Simulation summary

With PBEsol, we obtain for B$_6$As [#166] (sheared by +0.75% between the [0001] and [11$\bar{2}$0] axes) an average nearest-neighbor distance of 1.781 Å, a d$_{min}$(B–first shell) of 1.724 Å and a longest B bond length in the first coordination shell of 1.998 Å.
Calculations on Ga$_6$PAs$_5$ [#8] (under biaxial strain of -3% in the (010) plane, other dimensions fixed) with r2SCAN yield an average nearest-neighbor distance of 2.362 Å, a d$_{min}$(P–first shell) of 2.321 Å and a longest P bond length in the first coordination shell of 2.338 Å.
Calculations on Sr$_2$Cu$_3$O$_5$ [#65] (under biaxial strain of +2% in the (010) plane, other dimensions fixed) with r2SCAN yield an average nearest-neighbor distance of 2.057 Å, a d$_{min}$(Sr–first shell) of 2.642 Å and a longest Sr bond length in the first coordination shell of 2.669 Å.
With r2SCAN, we obtain for PtTe [P63/mmc] (on the lattice of MgTe) an average nearest-neighbor distance of 2.972 Å and an average Pt-site bond length (6 nearest neighbors) of 2.972 Å.
With PBEsol, we obtain for CeNiAlGa$_3$ [#63] (at the lattice parameters of CeNiAlSi$_3$) an average nearest-neighbor distance of 2.497 Å and a d$_{avg}$ (Ga site to first-shell neighbours) of 2.731 Å.
Calculations on CrPt5P [P4/mmm] (spins up-up-down) with PBEsol yield an average nearest-neighbor distance of 2.516 Å.
With r2SCAN, we obtain for MgBe$_3$S$_3$Se [#25] (at the lattice parameters of CdBe$_3$S$_3$Se) an average nearest-neighbor distance of 2.211 Å and an average Mg-site bond length (4 nearest neighbors) of 2.428 Å.
With HSE06+D3, we obtain for hcp Ar [P63/mmc] (remark: doubtful: two programs disagree under rVV10) an average nearest-neighbor distance of 3.949 Å, a length of lattice vector a of 3.949 Å, a cell parameter along the c axis of 6.455 Å and an average Ar-site bond length (12 nearest neighbors) of 3.950 Å. Measurements on it find a = 3.76, c = 6.141 Å (hcp, below -189.40 C).
With PBEsol, we obtain for Al$_2$GaPAs$_2$ [#44] (sheared by +2.25% between the [100] and [001] axes) an average nearest-neighbor distance of 2.392 Å, a d$_{min}$(Al–first shell) of 2.369 Å and a longest Al bond length in the first coordination shell of 2.459 Å.
With r2SCAN, we obtain for PtCo$_5$Al$_6$ [#65] (at the lattice parameters of PtRu$_5$Al$_6$) an average nearest-neighbor distance of 2.543 Å and an average Co-site bond length (8 nearest neighbors) of 2.576 Å.
With r2SCAN, we obtain for InAlO$_3$ [#161] (under biaxial strain of -1.5% in the (0001) plane, other dimensions fixed) an average nearest-neighbor distance of 1.909 Å, a d$_{min}$(In–first shell) of 2.081 Å and a longest In bond length in the first coordination shell of 2.266 Å.
With HSE06, we obtain for Cd$_4$HgS$_4$Te [#8] (under biaxial strain of +1.6% in the (001) plane, other dimensions fixed) an average nearest-neighbor distance of 2.608 Å, a d$_{min}$(S–first shell) of 2.575 Å and a longest S bond length in the first coordination shell of 2.607 Å.
Calculations on Cu$_3$Sn [#194] (sheared by +4.5% between the [0001] and [11$\bar{2}$0] axes) with r2SCAN yield an average nearest-neighbor distance of 2.576 Å, a d$_{min}$(Cu–first shell) of 2.540 Å and a longest Cu bond length in the first coordination shell of 2.973 Å.
Calculations on KHCl2 [R-3m] (on the lattice of KHBr2) with HSE06 yield an average nearest-neighbor distance of 2.028 Å and a d$_{avg}$ (Cl site to first-shell neighbours) of 1.566 Å.
Calculations on NaAlSiSe4 [I-4] (on the lattice of AgAlSiSe4) with HSE06 yield an average nearest-neighbor distance of 2.356 Å and an average Na-site bond length (4 nearest neighbors) of 2.735 Å.
With r2SCAN, we obtain for Mo4Au3O12 [Im-3] (on the lattice of Mo4Cu3O12) an average nearest-neighbor distance of 1.958 Å and an average Au-site bond length (4 nearest neighbors) of 2.155 Å.
Calculations on Ti6Co4Si3Ge3 [Amm2] (on the lattice of Hf6Co4Si3Ge3) with r2SCAN yield an average nearest-neighbor distance of 2.455 Å and a d$_{avg}$ (Ti site to first-shell neighbours) of 3.039 Å.
With PBEsol, we obtain for NaHgS [#12] (at the lattice parameters of NaHgSe) an average nearest-neighbor distance of 2.536 Å and a d$_{avg}$ (S site to first-shell neighbours) of 2.382 Å.
With r2SCAN, we obtain for Al$_5$GaAs$_5$Se [#1] (at the lattice parameters of ScAl$_5$As$_5$Se) an average nearest-neighbor distance of 2.611 Å and an average Ga-site bond length (6 nearest neighbors) of 2.719 Å.
With r2SCAN, we obtain for Sc$_5$Cu$_4$Al [#123] (uniaxially strained by +4.5% along [100], zero transverse strain) an average nearest-neighbor distance of 2.848 Å, a d$_{min}$(Cu–first shell) of 2.816 Å and a longest Cu bond length in the first coordination shell of 2.874 Å.
Calculations on Lu2Pt2In [P4/mbm] (on the lattice of Y2Pt2In) with PBEsol yield an average nearest-neighbor distance of 2.876 Å and an average Lu-site bond length (6 nearest neighbors) of 2.902 Å.
With r2SCAN, we obtain for TiMo [P4/nmm] (on the lattice of MoW) an average nearest-neighbor distance of 2.701 Å and an average Ti-site bond length (8 nearest neighbors) of 2.773 Å.
Calculations on GeClI [#62] (at the lattice parameters of SnClI) with r2SCAN+rVV10 yield an average nearest-neighbor distance of 2.505 Å and an average Ge-site bond length (5 nearest neighbors) of 2.847 Å.
With r2SCAN, we obtain for LuVPO [Pmma] (on the lattice of LuVAsO) an average nearest-neighbor distance of 2.256 Å and an average P-site bond length (7 nearest neighbors) of 2.847 Å.
Calculations on Ti$_3$Pt [#223] (sheared by +1.5% between the [110] and [001] axes) with r2SCAN yield an average nearest-neighbor distance of 2.583 Å, a d$_{min}$(Ti–first shell) of 2.513 Å and a longest Ti bond length in the first coordination shell of 3.094 Å.
Calculations on Ta2Nb9 [C2/m] (+4.5% uniaxial strain along [001], other dimensions held) with r2SCAN yield an average nearest-neighbor distance of 2.858 Å, a d$_{min}$(Nb–first shell) of 2.854 Å and a longest Nb bond length in the first coordination shell of 3.000 Å.
With r2SCAN, we obtain for LaNi2AsN [Cmcm] (+1.5% shear strain between [001] and [010]) an average nearest-neighbor distance of 2.161 Å, a d$_{min}$(Ni–first shell) of 1.955 Å and a longest Ni bond length in the first coordination shell of 1.956 Å.
Calculations on VRu$_5$ZrN$_7$ [#160] (at the lattice parameters of VTi$_5$ZrN$_7$) with r2SCAN yield an average nearest-neighbor distance of 1.998 Å and an average Ru-site bond length (6 nearest neighbors) of 2.155 Å.
With PBEsol, we obtain for YIrGe$_2$ [#63] (at the lattice parameters of YCoGe$_2$) an average nearest-neighbor distance of 2.513 Å and an average Ir-site bond length (5 nearest neighbors) of 2.371 Å.
Calculations on alpha-TeO$_2$ (uniaxially strained by +2% along [001], zero transverse strain) with HSE06 yield an average nearest-neighbor distance of 1.868 Å, a d$_{min}$(O–first shell) of 1.868 Å and a longest O bond length in the first coordination shell of 2.111 Å.
Calculations on Pb$_2$Sn$_2$SeS$_3$ [#139] (at the lattice parameters of Ca$_2$Sn$_2$SeS$_3$) with r2SCAN yield an average nearest-neighbor distance of 2.887 Å and an average Pb-site bond length (6 nearest neighbors) of 2.913 Å.
With r2SCAN, we obtain for NiCd$_6$ [#166] (at the lattice parameters of NiAg$_6$) an average nearest-neighbor distance of 2.666 Å and a d$_{avg}$ (Cd site to first-shell neighbours) of 2.918 Å.